compound; system; method; remark; result
amorphous In-Ga mixed oxide with a molar In-to-Ga ratio of 1:2; "O atom (bonded to 2 In and 1 Ga; 2.94 Å from the defect) at an O vacancy (charge 0; the missing O was bonded to 1 In and 2 Ga; nearest metals In at 1.6 Å, Ga at 1.7 Å, Ga at 2.4 Å, Ga at 3.2 Å and Ga at 3.7 Å)"; HSE06 on r²SCAN geometries; "such values missed their lab check; a learned potential made the glass"; ¹⁷O quadrupole coupling C_Q (eQV_zz/h) 5.95 MHz
amorphous In-Ga-Zn-O (In:Ga:Zn = 2:1:2); "O atom (bonded to 3 In; 2.92 Å from the defect) at an O vacancy holding one H (charge -1; as H on metal; the missing O was bonded to 3 In and 1 Ga; nearest metals Ga at 1.8 Å, In at 2.2 Å, In at 2.4 Å, In at 2.5 Å and Ga at 3.4 Å)"; HSE06 on r²SCAN geometries; "such values missed their lab check; a learned potential made the glass; it may ionize in a larger cell; metals trap two of the electrons, and in HSE06 such forms are almost never as stable as charge +1"; ¹⁷O quadrupole coupling C_Q (eQV_zz/h) 6.14 MHz
amorphous Ga-Zn oxide (Ga:Zn = 5:1); "O atom (bonded to 3 Ga; 2.93 Å from the defect) at an O vacancy with one H 2.1 Å away (charge -1; as H on metal; the missing O was bonded to 3 Ga; the metals nearest to the vacant site are Ga at 1.5 Å, Ga at 1.6 Å, Ga at 2.1 Å, Ga at 3.2 Å and Zn at 3.3 Å)"; HSE06 on r²SCAN geometries; "such values missed their lab check; a learned potential made the glass; metals trap two of the electrons"; ¹⁷O quadrupole coupling C_Q (eQV_zz/h) 6.44 MHz
amorphous In-Ga mixed oxide with a molar In-to-Ga ratio of 2:1; "O atom (bonded to 1 In and 2 Ga; 2.72 Å from the defect) at interstitial H (charge +1; as a hydroxyl; nearest metals Ga at 2.4 Å, Ga at 2.4 Å, Ga at 2.4 Å, In at 2.8 Å and In at 2.9 Å)"; r2SCAN; "such values missed their lab check; a learned potential made the glass"; "¹⁷O quadrupole coupling C_Q (eQV_zz/h) 5.47 MHz; EFG tensor asymmetry 0.58"
amorphous In-Ga-Zn-O (In:Ga:Zn = 2:3:1); "O atom (bonded to 2 In and 1 Ga; 3.17 Å from the defect) at an O vacancy (charge 0; the missing O was bonded to 1 In, 2 Ga and 1 Zn; nearest metals In at 1.6 Å, Ga at 1.7 Å, Ga at 2.3 Å, Zn at 2.8 Å and Ga at 3.4 Å)"; HSE06 on r²SCAN geometries; "such values missed their lab check; a learned potential made the glass; the sign means little, as η is near 1"; ¹⁷O quadrupole coupling C_Q (eQV_zz/h) 2.00 MHz
amorphous In-Ga-Zn oxide (In:Ga:Zn = 3:2:1); "O atom (bonded to 2 In and 1 Ga; 2.32 Å from the defect) at interstitial H (charge -1; as H on metal; nearest metals Ga at 1.7 Å, Zn at 1.7 Å, Ga at 2.4 Å, In at 2.9 Å and In at 2.9 Å)"; LAK on r²SCAN geometries; "such values missed their lab check; a learned potential made the glass; usually not the lowest form at this charge"; ¹⁷O quadrupole coupling C_Q (eQV_zz/h) 5.38 MHz
amorphous InGaZnO₄ cooled from the melt at 270 K/ps; "O atom (bonded to 2 In, 1 Ga and 1 Zn; 3.76 Å from the defect) at an O vacancy with one H 2.1 Å away (charge -1; as H on metal; the missing O was bonded to 1 Ga and 3 Zn; the metals nearest to the vacant site are Ga at 1.7 Å, Zn at 1.8 Å, Zn at 2.0 Å, Zn at 2.6 Å and Zn at 2.7 Å)"; HSE06 on r²SCAN geometries; "such values missed their lab check; a learned potential made the glass; it may ionize in a larger cell; metals trap two of the electrons, and in HSE06 such forms are almost never as stable as charge +1; includes a lasting rearrangement of the glass"; ¹⁷O quadrupole coupling C_Q (eQV_zz/h) 2.30 MHz
amorphous In-Zn mixed oxide with a molar In-to-Zn ratio of 1:3; "O atom (bonded to 1 In and 3 Zn; 2.81 Å from the defect) at an O vacancy holding one H (charge -1; as H on metal; the missing O was bonded to 2 In and 2 Zn; nearest metals Zn at 1.9 Å, In at 1.9 Å, Zn at 2.1 Å, In at 2.4 Å and Zn at 2.7 Å)"; HSE06 on r²SCAN geometries; "such values missed their lab check; a learned potential made the glass; it may ionize in a larger cell; metals trap two of the electrons, and in HSE06 such forms are almost never as stable as charge +1"; ¹⁷O quadrupole coupling C_Q (eQV_zz/h) 3.04 MHz
amorphous In-Ga mixed oxide with a molar In-to-Ga ratio of 1:5; "O atom (bonded to 3 Ga; 3.66 Å from the defect) at interstitial H (charge -1; as a hydroxyl; nearest metals Ga at 2.4 Å, Ga at 2.5 Å, In at 2.6 Å, Ga at 3.0 Å and Ga at 3.1 Å)"; LAK on r²SCAN geometries; "such values missed their lab check; a learned potential made the glass; metals trap two of the electrons, and in HSE06 such forms are almost never as stable as charge +1"; ¹⁷O quadrupole coupling C_Q (eQV_zz/h) 5.17 MHz
Ga₂O₃ with an amorphous structure; "O atom (bonded to 3 Ga; 3.59 Å from the defect) at interstitial H (charge +1; as a hydroxyl; nearest metals Ga at 2.4 Å, Ga at 2.4 Å, Ga at 2.8 Å, Ga at 3.0 Å and Ga at 3.3 Å)"; r2SCAN; "such values missed their lab check; a learned potential made the glass"; "¹⁷O quadrupole coupling C_Q (eQV_zz/h) 5.75 MHz; EFG tensor asymmetry 0.48"
amorphous Ga-Zn mixed oxide with a molar Ga-to-Zn ratio of 2:1; "O atom (bonded to 3 Ga; 3.97 Å from the defect) at an O vacancy (charge 0; the missing O was bonded to 2 Ga and 1 Zn; nearest metals Ga at 1.4 Å, Zn at 1.7 Å, Ga at 1.8 Å, Zn at 3.3 Å and Ga at 3.5 Å)"; r2SCAN; "such values missed their lab check; a learned potential made the glass"; "¹⁷O quadrupole coupling C_Q (eQV_zz/h) 5.06 MHz; EFG tensor asymmetry 0.62"
amorphous Ga-Zn mixed oxide with a molar Ga-to-Zn ratio of 1:1; O atom (bonded to 2 Ga and 2 Zn at 1.85 to 2.09 Å), quenched, defect-free, sample ID 4; r2SCAN; "such values missed their lab check; a learned potential made the glass"; "¹⁷O quadrupole coupling C_Q (eQV_zz/h) -3.07 MHz; EFG tensor asymmetry 0.63"
amorphous In-Ga-Zn oxide (In:Ga:Zn = 2:1:1); "O atom (bonded to 1 In and 2 Ga; 3.80 Å from the defect) at an O vacancy with one H 3.7 Å away (charge -1; as H on metal; the missing O was bonded to 1 In, 1 Ga and 1 Zn; the metals nearest to the vacant site are In at 2.2 Å, In at 2.6 Å, Ga at 3.3 Å, Zn at 3.6 Å and Ga at 3.8 Å)"; HSE06 on r²SCAN geometries; "such values missed their lab check; a learned potential made the glass; it may ionize in a larger cell; metals trap two of the electrons, and in HSE06 such forms are almost never as stable as charge +1; includes a lasting rearrangement of the glass"; ¹⁷O quadrupole coupling C_Q (eQV_zz/h) 6.05 MHz
amorphous In-Ga-Zn-O (In:Ga:Zn = 2:2:1); "O atom (bonded to 1 In and 2 Ga; 2.81 Å from the defect) at interstitial H (charge -1; as a hydroxyl; nearest metals In at 2.6 Å, Ga at 2.7 Å, In at 2.8 Å, Ga at 2.8 Å and In at 2.8 Å)"; HSE06 on r²SCAN geometries; "such values missed their lab check; a learned potential made the glass; metals trap two of the electrons, and in HSE06 such forms are almost never as stable as charge +1; includes a lasting rearrangement of the glass"; ¹⁷O quadrupole coupling C_Q (eQV_zz/h) 5.44 MHz
amorphous Ga-Zn mixed oxide with a molar Ga-to-Zn ratio of 1:2; O atom (bonded to 2 Ga and 1 Zn at 1.81 to 2.01 Å), quenched, defect-free, sample ID 3; r2SCAN; "such values missed their lab check; a learned potential made the glass; the sign means little, as η is near 1"; "¹⁷O quadrupole coupling C_Q (eQV_zz/h) 5.67 MHz; EFG tensor asymmetry 0.92"
amorphous In-Zn mixed oxide with a molar In-to-Zn ratio of 5:1; O atom (bonded to 4 In at 2.15 to 2.20 Å), quenched, defect-free, sample ID 7; HSE06 on r²SCAN geometries; "such values missed their lab check; a learned potential made the glass; the sign means little, as η is near 1"; ¹⁷O quadrupole coupling C_Q (eQV_zz/h) 2.05 MHz